DFT results

Q: What does harmonic transition-state theory on r2SCAN+rVV10//rev-vdW-DF2 give for the reaction Al(Me-amd)(CH3)* → Al(CH3)* + Me-amd* on Ru(10-11) (Me-amd: N,N'-dimethylacetamidinate) (remark: the same calculation in rev-vdW-DF2 missed its lab check on barriers)?
A: The base-10 logarithm of the forward reaction rate constant in s⁻¹ at 200 °C is 9.4, the base-10 logarithm of the forward reaction rate constant in s⁻¹ at 300 °C is 10.0, the base-10 logarithm of the forward reaction rate constant in s⁻¹ at 400 °C is 10.4 and the log10 of the reverse rate coefficient in s⁻¹ per surface site at 300 °C, for unit coverages of the reacting species is 6.3.

Task: estimate the harmonic transition-state theory on rev-vdW-DF2 result for the reaction MoHCp2* → MoH(Cp)* + (Cp)* on Mo(111) (remark: this method missed its lab check on barriers; the barrier may be too low, as DFT didn't follow the whole path; the barrier may be far too high, as the path may not begin at the reactant's lowest pose).
Answer: base-10 logarithm of the forward reaction rate constant in s⁻¹ at 200 °C 6.9, base-10 logarithm of the forward reaction rate constant in s⁻¹ at 300 °C 7.8, base-10 logarithm of the forward reaction rate constant in s⁻¹ at 400 °C 8.5 and log10 of the reverse rate coefficient in s⁻¹ per surface site at 300 °C, for unit coverages of the reacting species 1.8